First-principles data

## CdHg3ZnS5 (space group Cm, No. 8), neutral V_{S} center (site 2 of 5), vs. pure elements, 30 atoms/cell
hybrid DFT (HSE06) results
remark: doubtful: it includes the strain energy of another functional's geometry
formation energy: 1.75 eV

## NaLiBe2P2 (space group P-3m1, No. 164), neutral Na_{Li} center, vs. pure elements, 54 atoms/cell
hybrid DFT (HSE06) results
remark: doubtful: it includes the strain energy of another functional's geometry
formation energy: 0.55 eV